First-principles data

Q: What does vdW-DF2 give for a (110) slab of Ti₃Ru₂Pt in No. 123 (d_slab = 4.4 Å) (remark: doubtful: it includes the strain energy of another functional's geometry)?
A: The surface energy γ is 1.5 J/m^2.

Task: estimate the PET-OMat-S (machine-learned potential) result for BaSrNiF₆ in No. 156.
Answer: max. Γ phonon freq. (computed cell) 448.9 cm⁻¹